DFT results

CuBe3GaO5 (R3m)
functional: r²SCAN, of the electrons alone, at long wavelengths
optical anisotropy Δn: 0.254
refractive index: 2.078